DFT results

Formula & Symmetry & System & Functional & Remark & Electron effective mass [mₑ] \\
\hline
CdI2-type silicon disulfide & - & freestanding sheet, 1L nanosheet & HSE06+D3 & - & 0.26 \\
HgGaAlS3Se & P1 & - & PBEsol & - & 0.19 \\
ordered In$_{0.5}$Al$_{0.5}$Se$_{0.75}$Te$_{0.25}$ & Pm, monoclinic & - & AK13 & doubtful & 0.49 \\
Na5HCl4 & R-3m & - & r2SCAN-L & - & 0.43 \\
molybdenum ditelluride & P$\bar{6}$m2, hexagonal & - & HSE12 & doubtful & 0.55 \\
In2GaP2Sb & Imm2 & - & r2SCAN & - & 0.06 \\
ordered Si$_{0.5}$Ge$_{0.5}$C$_2$N$_4$ & P$\bar{4}$3m, cubic & - & MS0 & - & 0.95 \\
lanthanum aluminate & Imma, orthorhombic & - & vdW-DF-cx & - & 0.61 \\